compound	symmetry	system	functional	calculated minimum direct band gap [eV]
InCdCsP2 (100)	C2/m	slab thickness = 6.8 Å	DFT-HSE06	1.570
ZnNaKO2	C2/c	-	DFT-HSE06	3.396
ordered Cd0.5Hg0.5S (100)	P-4m2	slab thickness = 14.5 Å	HISS	2.004
Rb2Te5	C2/m	-	evGW0@r2SCAN	1.624
HfSiC2	Pmc21	-	GW (G₀W₀@r2SCAN)	0.957
SnGeBi4Te8	P2/m	two-dimensional structure, 1-layer	r2SCAN+rVV10	1.079
zirconium disulfide	-	thin (001)-oriented layer, ca. 13 Å thick, outermost sulfur exchanged for oxygen	HISS+SOC	1.731
MgZnTe2	I-42d	-	DFT-HSE06	2.696
OsCs2O2Cl4	I4/mmm	-	DFT-r2SCAN	1.966
silicon monotelluride	C2	two-dimensional structure, thickness of 2 layers	HSE06+D3	1.171
magnesium acetylide (100)	P42/mnm	slab thickness = 11.8 Å	GW (G₀W₀@r2SCAN)	5.247
AlZn2AgSe4 (100)	I-42m	slab thickness = 8.6 Å	DFT-HSE06	2.263
perovskite strontium hafnium sulfide (100)	-	slab thickness = 7.0 Å	HISS+SOC	3.347
IrAsTe	P21/c	(001) surface, 15.5 Å film	DFT-HSE06	0.907
Pb6Se5Te (10-10)	P-3m1	slab thickness = 7.5 Å	DFT-r2SCAN	1.230
ordered ZnS0.6Se0.4 (010)	Imm2	slab thickness = 9.7 Å	DFT-HSE06	3.085